1. H4Li2Zn (Pnma): HSE06 hybrid DFT calculated band gap 4.4 eV
2. CeNpO6Tl2 (Fm-3m): r2SCAN meta-GGA total magnetic moment per atom 0.0 μ_B/atom
3. Ni2Sb2ScY (Pm): r2SCAN meta-GGA r2SCAN E_g w/o SOC 0.36 eV
4. AmCu2F8Na (I422): r2SCAN+U mean atoms-in-molecules (AIM) charge on Na 0.92 e, mean atoms-in-molecules (AIM) charge on Cu 1.41 e, mean atoms-in-molecules (AIM) charge on Am 2.36 e, mean atoms-in-molecules (AIM) charge on F -0.76 e
5. GaSbY2Zr2 (I4mm): r2SCAN meta-GGA d_NN(Zr–Ga) 2.93 Å, d_NN(Zr–Sb) 3.09 Å, d_NN(Y–Ga) 3.11 Å
6. F5K2Sb (P21/c): r2SCAN meta-GGA E_f -2.8 eV atom⁻¹
7. PtBi4 (I41/a): r2SCAN+rVV10 N(E_F) 0.46 per eV per atom
8. Gd3YO6 (Cmc21): r2SCAN meta-GGA d_NN(Y–O) 2.15 Å, d_NN(Gd–O) 2.27 Å
9. Br2Cl4Rb2V (I4/mmm): r2SCAN+U+rVV10 shifted to the HSE06 gap refractive index perpendicular to the c axis at 589 nm 2.14, c-axis refractive index at 589 nm 2.26
10. In9Sn2Bi (P4/mmm): r2SCAN meta-GGA perceptual lightness L* 94, a* (CIELAB colour) -1, CIE b* 1, CIELAB chroma 1
11. Ag5Cl8Rb (P-1): r2SCAN+rVV10 total magnetic moment per atom 0.0 μ_B/atom
12. VOF2 (Cc): r2SCAN+U electric field gradient V_zz at V 1.60 ×10²¹ V/m², asymmetry parameter η of the V EFG tensor 0.15, abs(C_Q) for V 2.01 MHz, maximum vanadium nuclear quadrupole resonance (NQR) frequency 0.429 MHz, electric field gradient V_zz at O -0.87 ×10²¹ V/m², asymmetry parameter η of the O EFG tensor 0.16